Simulation summary

formula, space group, system, theory, remark, result
"IrO₂/o-Hf₀.₅Zr₀.₅O₂/IrO₂ stack in short circuit ((001)-oriented Pca2_1 film, O-terminated (100) electrodes)", -, "8 cation planes thick, ordered alloy, rutile IrO2 strained to fit the film, abrupt single-domain model, polarization counted from cubic fluorite, with 1/2 O added and 1/2 H added for each outermost cation at its top interface, polarized away from the top interface, at the interface that the polarization points toward", r²SCAN+rVV10, not checked against measurements; the film reconstructed here, number of contacts per unit area between film O and electrode Ir atoms 7.6 per nm²; d_min(O_film–Ir_electrode) 1.90 Å; average O(film)–Ir(electrode) contact distance 2.02 Å; number of contacts per unit area between film Hf and electrode O atoms 5.0 per nm²; d_min(Hf_film–O_electrode) 2.04 Å; average Hf(film)–O(electrode) contact distance 2.13 Å
reaction in which the F⁻ anion splits the Si–O bond of SiF₃–OHf(OH)₃ (a cluster model of hafnium silicate) in water, -, "with 3 extra explicit water molecules and 1 M etchant, via an associative route other than the lowest route identified", PBE0-D3(BJ)/SMD//B3LYP-D4, "this method missed its lab check; the metal has fewer neighbors than in many solids, so may react far more easily than its film; the metal may hold too few waters; forms with a further bridge, which can be much lower, were left out", Gibbs energy of activation at 25 °C taken as the largest increase from the reactants or any preceding minimum 41.2 kJ/mol
amorphous oxide of Ga and Zn in the atomic ratio 1:2, -, "Zn atom (bonded to 4 O at 1.93 to 2.09 Å), quenched structure 6, no defects", LAK on r²SCAN geometries, "such values missed their lab check; a learned potential made the glass; the sign means little, as η is near 1", C_Q (e²qQ/h) of ⁶⁷Zn 16.0 MHz
isolated N adatom on Ru(10-10), -, -, PBEsol, -, "distance to the closest Ru atom at the transition state for the easiest surface hop 1.85 Å; z_TS − z_top(clean) for the lowest-barrier hop 0.98 Å; net Bader charge at the saddle point of the lowest-energy hopping path -0.77 e; abs(m_s) of the adatom from Hirshfeld partitioning, saddle point of the lowest-barrier hop 0.00 μB"
"SiCl₄(ads) → SiCl₃(ads) + Cl(ads) on Si-terminated tetragonal WSi₂(112), CO-precovered at 9.6 nm⁻²", -, slab cell with a surface area of 1.24 nm², harmonic transition-state theory on rev-vdW-DF2, "this method missed its lab check on clean surfaces' barriers; the surface itself rearranges; the layer rearranges into a lower form than its reference; the layer has a lower arrangement that the search missed; the barrier may be too high, as the path starts above the reactants' lowest state; counts from the reactant's rearranged layer; the top may be too high, as its layer is in a higher form than the reactant's; the search may have missed a lower arrangement of the layer; may include a further rebuilding of the surface; the layer is metastable; the barrier may be too low, as DFT didn't follow the whole path; may be too fast, as any rise to the separated fragments isn't counted", log10(k_f/s⁻¹) at 200 °C -5.0; log10(k_f/s⁻¹) at 300 °C -1.9; log10(k_f/s⁻¹) at 400 °C 0.4
"Cl_Se-substituted γ-InSe (R3m) at an Cl fraction of 6.25% on the Se site, 1.1×10²¹ cm⁻³", -, "bulk layered crystal, periodic array of neutral dopants, site bound to 3 In within the top half of its layer (z axis), at the pristine r2SCAN+rVV10 lattice, spin-orbit coupling not included", r²SCAN on r²SCAN+rVV10 geometries, the same calculation in HSE06 missed its lab check; the sampled k-points may miss some valleys, "optical band gap widening (undoped host, same electron concentration, jellium background) 0.974 eV; conductivity effective mass of the undoped host with an equal electron concentration in jellium 0.402 m0; unscreened ħω_p (undoped host, same electron count, jellium background) 1.91 eV"
"TiC/o-HfO₂/TiC stack in short circuit ((001)-oriented Pca2_1 film, Ti-terminated (111) electrodes)", -, "abrupt-interface monodomain model, film of 8 cation planes numbered in the direction P points, TiC (rock salt) epitaxially strained to the film, P vs. cubic fluorite", r²SCAN+rVV10, not checked against measurements; the film became distorted at an interface, layer-resolved density of states at E_F for cation layer 7 0.066 per eV per cation; layer-resolved density of states at E_F for cation layer 8 0.36 per eV per cation
solid Tm(C17H29)2(BH4) (C17H29 has SMILES CC(C)(C)c1cc(C(C)(C)C)[c-](C(C)(C)C)c1), -, "crystalline molecular solid, C2/c symmetry, primitive-cell Z = 2", rev-vdW-DF2, -, density ρ 1.343 g cm⁻³; unique-axis length 16.003 Å
HfN, Fm-3m, "free-standing 1.17 nm thick (111) film, 9 atomic layers, both faces Hf-terminated, in a competing spin state with moments of up to 0.1 μB that sum to 0.21 μB", PBEsol on rescaled r²SCAN geometries, functionals differ widely on its moments, energy per 9-atom cell relative to the nonmagnetic state 0.001 eV
"thermal-mode ALD of TiN, step 1 Ti(C₆H₆)₂, step 2 N₂H₄, on the TiN(100) growth surface with both N and Ti in the terminating layer", -, "doses: 10 Pa for 2 s then 100 Pa for 10 s, with 5 s purges", a mean-field microkinetic model on r²SCAN+rVV10//rev-vdW-DF2 (worse than guessing on published processes), "this model missed its lab check; the model lacks some of a nitride's states, so a lack of growth may be false; growth from the precursor alone may be false; the model has no sink for the precursor's carbon, so any that stays limits growth; no growth of TiN; that may be false, as this functional puts deposition too far uphill; the lack of growth may be false, as a ligand can't leave in the model", "net GPC (N, 100 °C) 0.00 atoms/nm²; net GPC (Ti, 100 °C) 0.00 atoms/nm²; net GPC (N, 200 °C) 0.00 atoms/nm²; net GPC (Ti, 200 °C) 0.00 atoms/nm²"
GaSb (space group F-43m) doped with 2.7×10²⁰ cm⁻³ S occupying 1.56% of the Sb sublattice, -, "non-SOC calculation, ordered array of charge-neutral dopants, undoped r2SCAN+rVV10 cell parameters", TASK on r²SCAN geometries, not checked against measurements, number of conduction electrons per impurity atom 1
β-Si3N4, P63/m, "B on Si's site next to Ge on Si's site, charge 0, spin 1/2, about Cs symmetry, nucleus: N with 3 Si at 1.74 to 1.75 Å, 2.81 Å from the atom with the most spin, mean of 2 alike", r²SCAN on HSE06 geometries, -, ¹⁴N NQCC -1.46 MHz; Voronoi spin population of the atom 0.088 electrons
"amorphous multicomponent oxide with In, Ga and Zn cations in a mole ratio of 1:3:2", -, "O atom (bonded to 1 In and 2 Ga; 2.81 Å from the defect) at interstitial H (charge +1; as a hydroxyl; nearest metals Ga at 2.4 Å, In at 2.5 Å, In at 2.5 Å, Zn at 2.7 Å and Ga at 2.9 Å)", LAK on r²SCAN geometries, such values missed their lab check; a learned potential made the glass, ¹⁷O C_Q 3.03 MHz
Al, "Fm-3m, #225", "freestanding 2.41-nm-diameter nanowire oriented along the [111] direction, 199 atoms per unit cell", PBEsol on rescaled r²SCAN geometries, not checked against measurements, formation energy per atom relative to the parent bulk crystal at 0 K 0.195 eV per atom; excess energy per unit nominal surface area at 0 K 1.17 J/m2
"hydroxylated m-ZrO₂(-111), OH_br density = 4.5 nm⁻² (br = bridging)", -, "reaction O-Zr(C5H5)(NMe2)2* + O3 → O-Zr(C5H5)(NMe2)(NMeCH2-OOOH)* (oxidant's insertion; following O-H* + ZrCp(NMe2)3 → O-Zr(C5H5)(NMe2)2* + HNMe2; the grafted Zr is bonded to two O of the surface), in-plane supercell area 1.33 nm²", transition-state theory on r²SCAN+rVV10, not checked against measurements; a barrierless path may exist; a lower path may exist; a spin crossing wasn't calculated; one determinant describes ozone poorly; other bonds change too, "log10 r (r in s⁻¹ per free site), from the gas phase at 1 Torr and 400 °C 4.7"
reaction Ni(CH2CHCH2)(Cp)* → Ni(CH2CCH2)(Cp)* + H* on Si-terminated NiSi2(111) precovered with 15.6 Ni per nm², -, slab cell with a surface area of 1.15 nm², r²SCAN+rVV10//rev-vdW-DF2, the same calculation in rev-vdW-DF2 missed its lab check on clean surfaces' barriers; it binds differently on the clean surface; the clean surface's value is doubtful, "ΔE_a,app (covered − clean), with gas-phase reference states -0.83 eV"